Calculated properties

Fm-3m SrO(100) deposited on Pnma Sr2Sn(100)
functional: r2SCAN+rVV10 with HSE06 band edges
valence band offset ΔEv (positive if lower in Sr2Sn): -3.68 eV
conduction band offset ΔEc (positive if lower in Sr2Sn): 0.564 eV

Cmcm NiB(010)/Ia-3 In2O3(110)
functional: r2SCAN+rVV10
shortest distance across the interface: 2.03 Å
interface dipole Δ: 0.552 eV

Fm-3m KBr(110) on F-43m YPtSb(110), fit 3
functional: r2SCAN+rVV10 with HSE06 band edges
valence band offset ΔEv (positive if lower in YPtSb): -4.45 eV
conduction band offset ΔEc (positive if lower in YPtSb): 0.420 eV

TiVO3 (R-3)
functional: HSE06 hybrid DFT
computed Eg: 1.38 eV